Calculated properties

formula	system	method	average QTAIM atomic charge of Sr [e]	average QTAIM atomic charge of Zr [e]	average QTAIM atomic charge of O [e]
orthorhombic Pca2_1 ZrO2:Sr (3.12% of cation sites) with compensating vacancies on 1.56% and additional uncompensated vacancies on 1.56% of the O sites	0 GPa, Zr31SrO62 quasirandom supercell, single configuration	r2SCAN+rVV10	1.59	2.65	-1.35